First-principles data

Compound & System & Theory & Remark & Result \\
\hline
amorphous In-Ga-Zn oxide (In:Ga:Zn = 1:3:2) & O atom (bonded to 1 In, 1 Ga and 1 Zn; 2.85 Å from the defect) at an O vacancy holding two H (charge 0; as two H on metals; the missing O was bonded to 2 Ga and 1 Zn; nearest metals Ga at 1.7 Å, Zn at 2.0 Å, Ga at 2.0 Å, Ga at 3.1 Å and In at 3.4 Å) & r²SCAN & such values missed their lab check; a learned potential made the glass & NQCC C_Q for ¹⁷O 4.08 MHz; quadrupolar asymmetry 0.61 \\
reaction Cu(CH3C(O)CHC(CH2)O)(P(CH3)3)* → Cu(P(CH3)3)* + CH3C(O)CHC(CH2)O* on Al-terminated θ-CuAl2(001) & - & harmonic transition-state theory on optB88-vdW//rev-vdW-DF2 & the same calculation in rev-vdW-DF2 missed its lab check on barriers; no saddle was found on the path; a reactant or product has no intact minimum & lg(k_rev/s⁻¹) at 300 °C, site-normalised, unit coverages 3.6 \\
the gas-phase reaction InF3 → InF2 + F & - & PBE0-D3(BJ) & - & interatomic distance from indium to the fluorine atom of the leaving ligand in the reactant 1.919 Å; total Wiberg-Mayer bond order to the leaving ligand 0.68; reciprocal of the compliance constant of the bond that breaks 374 N/m; QTAIM charge of the leaving ligand in the reactant -0.69 e; unrelaxed electronic dissociation energy 416 kJ mol⁻¹ \\
first transition state in the aqueous cleavage of the Si-O bond of Si(CH2CH2CF3)(OH)2-OSiH3 (a cluster model of a low-k film or a silane's monolayer) by F⁻ & 3 further explicit waters, etchant at 1 mol/L, associative path; at this point: Si-F forms & ωB97M-V/SMD//B3LYP-D4 & - & Wiberg bond order (WBO) of the silicon–oxygen bond to the leaving group 0.60; IAO partial charge of the central Si 1.80 e; q_IAO(leaving O) -1.04 e; WBI(Si–F, forming) 0.25 \\
HCOOH on OH/H-terminated Si(100)-(2×1), one of each per dimer, with the OH groups all on one side of the dimer row & molecularly adsorbed at 0.85 per nm² & rev-vdW-DF2//r²SCAN+rVV10 & not checked against measurements; at best metastable, as a reacted form is lower in r2SCAN+rVV10 & binding energy to the surface (negative if bound) -0.68 eV \\
amorphous gallium-zinc oxide (1:1 Ga:Zn) & O atom (neighbours Ga at 1.82 Å (which has 4 O), Ga at 1.84 Å (3 O), Zn at 2.03 Å (4 O); 2.61 Å from the defect) at an O vacancy (charge +1; the missing O was bonded to 2 Ga and 1 Zn; nearest metals Zn at 1.5 Å, Ga at 1.8 Å, Ga at 3.0 Å, Ga at 3.1 Å and Ga at 3.3 Å) & LAK on r²SCAN geometries & not checked against measurements; a learned potential made the glass; this form is never the stable one in HSE06 & ¹⁷O Fermi contact term -51.6 MHz; principal value of A(¹⁷O) with the smallest magnitude -37.4 MHz; oxygen-17 principal hyperfine parameter A of intermediate magnitude -38.0 MHz; ¹⁷O hyperfine principal value (largest in magnitude) -79.3 MHz \\
amorphous indium-zinc oxide (5:1 In:Zn) & O atom (bonded to 4 In at 2.19 to 2.25 Å), quenched sample no. 2, free of defects & HSE06 on r²SCAN geometries & such values missed their lab check; a learned potential made the glass; the sign means little, as η is near 1 & NQCC C_Q for ¹⁷O -1.51 MHz \\
amorphous 1:1:2 indium-gallium-zinc oxide & O atom (bonded to 1 Ga and 2 Zn; 2.73 Å from the defect) at interstitial H (charge -1; as a hydroxyl; nearest metals Zn at 2.3 Å, Zn at 2.4 Å, In at 2.5 Å, Zn at 2.8 Å and Zn at 3.1 Å) & HSE06 on r²SCAN geometries & such values missed their lab check; a learned potential made the glass; metals trap two of the electrons, and in HSE06 such forms are almost never as stable as charge +1 & NQCC C_Q for ¹⁷O -4.33 MHz \\
gaseous Ir(NO) & name: nitrosyliridium & ωB97M-V//ωB97X-D3(BJ) & - & ΔE_relax (cation, neutral geometry → cation geometry) -0.17 eV; energy of the relaxed anion relative to the anion at the neutral geometry -0.09 eV \\
AlF3 on W(110) & - & optB88-vdW//rev-vdW-DF2 & the same calculation in rev-vdW-DF2 missed its lab check & ΔE_ads (negative for stable adsorption) -2.00 eV; formation energy, ΔE_form, using solid Al, HF gas and H2 gas as references -6.07 eV \\
0°-aligned MoSe2 bilayer undergoing interlayer slip from AbA-BcB to AbA-CaC stacking & under 8 GPa of vertical compressive stress, atomic planes lettered upward, capitals mark anions & rev-vdW-DF2 & not checked against measurements; sensitive to the choice of valence shells & interlayer sliding barrier 67.49 meV per unit cell; sliding energy barrier per unit area 7.183 meV Å⁻²; maximum interlayer shear stress 1887 MPa \\
H3PO4-mediated Si–N bond cleavage in the Si(NHSiH3)2(NH2)-NHSiH3 cluster model of SiN_x in water & extra explicit waters: 3, etchant: 1 M, mechanism: associative & ωB97M-V/C-PCM//B3LYP-D4 & this method missed its lab check & free energy of the product complex with respect to the isolated reactants at 25 °C -46.6 kJ mol⁻¹ \\